Computed values

r2SCAN+rVV10 predicts that SnZr3STe7 [P3m1] (-3.6% biaxial strain in the (0001) plane) (remark: without LO-TO splitting) has a highest zone-center phonon of 291 cm⁻¹. HSE06 gives cubic zinc peroxide a calculated smallest direct gap of 4.584 eV. WC gives Ti$_2$PtPdGa$_2$ [P$\bar{6}$m2] (16 GPa) a density of states within about 0.2 eV of the Fermi level of 0.571 states/eV per atom. PBEsol gives Ba$_4$RhAsBrCl [P2/m] (+1% axial strain in the [010] direction) (remark: doubtful) a mean electronic relative permittivity of 7.364 and a long-wavelength refractive index (mean over directions) of 2.714.